Br at the Σ5 symmetric tilt grain boundary with [001] tilt axis and (310) GB plane in bcc Mo (one solute atom per 0.78 nm²) was studied in RPBE (remark: only its sign in r2SCAN was checked against measurements), where its ΔW_sep per solute atom (Rice-Wang), as-cleaved solute site, negative for embrittlement equals -4.71 eV.
Within RPBE, Ca at the Σ5 symmetric tilt grain boundary on the (310) plane with [001] tilt axis in fcc Cu (one solute atom per 0.81 nm²) (remark: only its sign in r2SCAN was checked against measurements) is found to have a Rice-Wang strengthening energy per solute atom (positive = strengthening, negative = embrittling), solute in its most stable site on either fracture surface of -0.54 eV.
hcp Ru (112̄2)[11̄00] symmetric tilt grain boundary containing In (one solute atom per 0.95 nm²) was studied in r²SCAN (remark: only its sign was checked against measurements; the host has moments that may be an artifact), where its Rice-Wang strengthening energy per solute atom (positive = strengthening, negative = embrittling), solute in its most stable site on either fracture surface equals -2.14 eV and its change in the Griffith work of interfacial separation due to the solute (most stable site on either fracture surface) equals -0.36 J/m^2.